LiLuSTe (space group P3m1, trigonal) was studied in PBEsol, where its V/N equals 24.8 Å³/atom.
Cs2K2HgSb2 (space group R-3m, rhombohedral) was studied in HSE06, where its ΔHf equals -0.52 eV per atom.
The (001) surface of LiBeN (space group P21/c, monoclinic) (9.4 Å thick) was studied in r2SCAN, where its surface formation energy equals 2.65 J/m^2.
A neutral potassium vacancy in KTaN2 (space group I-42d, tetragonal) (32 atoms per supercell) was studied in RS-DDH, where its calculated gap between the highest occupied and lowest unoccupied levels equals 0.000 eV.
Within PBEsol, GaAl3N2P2 (space group Cm) is found to have a lowest q = 0 optical phonon frequency ν_opt (minus sign if imaginary) of 87.65 1/cm.
Tantalum substituting for vanadium in NbVS5 (space group P21/m, monoclinic) (substituted fraction x = 1/4) was studied in r2SCAN, where its near-Fermi-level density of states (DOS, window half-width ≈ 0.4 eV) equals 0.184 states/eV per atom, its degree of spin polarisation around EF equals 43.31 %, its total magnetic moment per cell equals 5.869 Bohr magnetons and its highest spin moment of any atom equals 1.693 Bohr magnetons.
Within PBEsol+DMFT, cobalt substituting for manganese in La2MnPt4Si3 (space group P-4m2, tetragonal) (substituted fraction x = 1/4) (remark: not the ground state) is found to have a maximum PM-phase persistent d-shell moment of 3.724 Bohr magnetons and a largest instantaneous d-shell moment m_inst of 3.850 Bohr magnetons.
The (001) surface of La4Y4Sc (space group I4/mmm, tetragonal) (10.1 Å thick) was studied in r2SCAN, where its surface formation energy equals 0.86 J/m^2.